Formula; System; Theory; Remark; Log10 of the rate constant of molecular desorption in s⁻¹ (150 °C)
Mo (110), bare; "bis(ethylcyclopentadienyl)ruthenium adsorbed on a full inhibitor layer of acetylacetone (enol) (bound by Hacac → C5H7O2* + ½ H2; 3.3 per nm²), 1.54 nm² cell"; transition-state theory on rev-vdW-DF2//r2SCAN+rVV10; "not checked against measurements; with estimated vibrations"; 12.7